First-principles data

[HSE06] GeInSe in R-3m: minimum direct CB1–CB2 splitting near the CBM (HSE06, up to 5 eV) = 0.87 eV
[HSE06] ordered Ga0.5Al0.5P in P-4m2: minimum direct CB1–CB2 splitting near the CBM (HSE06, up to 5 eV) = 0.01 eV
[HSE06] BaS3Sn in P21/c: minimum direct CB1–CB2 splitting near the CBM (HSE06, up to 5 eV) = 0.00 eV
[HSE06] GeSe2Sr in Pmc21: minimum direct CB1–CB2 splitting near the CBM (HSE06, up to 5 eV) = 0.42 eV
[HSE06] MgS3Zn2 in Cmc21: minimum direct CB1–CB2 splitting near the CBM (HSE06, up to 5 eV) = 0.92 eV
[HSE06] Ca6Sn2O in Fm-3m: minimum direct CB1–CB2 splitting near the CBM (HSE06, up to 5 eV) = 0.00 eV
[HSE06] Al2InN3 in Cmc21: minimum direct CB1–CB2 splitting near the CBM (HSE06, up to 5 eV) = 2.37 eV
[HSE06] hexagonal GaInO3 in P63/mmc: minimum direct CB1–CB2 splitting near the CBM (HSE06, up to 5 eV) = 1.89 eV
[HSE06] Ba2GeSe2Te2 in P21/m: minimum direct CB1–CB2 splitting near the CBM (HSE06, up to 5 eV) = 0.31 eV
[HSE06] Ga2O6Sr3 in R3, carriers: electrons: minimum direct CB1–CB2 splitting near the CBM (HSE06, up to 5 eV) = 1.89 eV